First-principles data

According to PBEsol on HSE06 geometries, the complex formed by O-site N and Hf-site Sr (NO–SrHf) in hafnium zirconate (HfZrO4) (Pc) (polar orthorhombic phase, Hf and Zr in alternate (001) planes, charge +2, spin 1/2, on the O site with 2 Hf and 1 Zr at a mean 2.11 Å, about C1 symmetry, nucleus: Sr with 7 O at 2.26 to 2.79 Å and 1 N at 2.53 Å, part of the defect, 2.53 Å from the atom with the most spin) (remark: the isotropic part lacks core polarization) has a ⁸⁷Sr Fermi contact constant a of 1.25 MHz and a ⁸⁷Sr anisotropic hyperfine coupling b (A∥ = a + 2b) of -0.58 MHz.